First-principles data

amorphous InGaZnO4 (cooled at 270 K/ps), Zn atom (neighbours O at 1.96, 2.02, 2.08 and 2.10 Å; H at 1.97 Å; nearest metal Ga at 3.26 Å; 1.97 Å from the defect) at interstitial H (charge 0; as H on metal; nearest metals Zn at 1.8 Å, Zn at 2.0 Å, In at 2.3 Å, Ga at 2.7 Å and Ga at 3.1 Å) by r2SCAN (remark: a learned potential made the glass; the isotropic part lacks core polarization; this form is never the stable one in HSE06) → ⁶⁷Zn Fermi contact coupling constant -11.9 MHz, principal ⁶⁷Zn HFCC (smallest in magnitude) -4.6 MHz, ⁶⁷Zn hyperfine principal value (intermediate in magnitude) -13.5 MHz, ⁶⁷Zn hyperfine tensor eigenvalue of greatest magnitude -17.6 MHz